First-principles data

With r2SCAN+rVV10, we obtain for a top Sc atom (originally bonded to 5 F) carrying 2 N2H4 on ScF₃(100) at its fivefold site (1.62 nm² slab cell) (remark: a state may be metastable; includes a rearrangement of the surface) a Bader charge of the Sc atom of 2.25 e, a total Bader charge of the ligands of 0.23 e, an outward displacement of the Sc atom of 0.14 Å, a length of the Sc atom's shortest bond to the surface of 2.01 Å and a number of the Sc atom's remaining bonds to the surface of 5.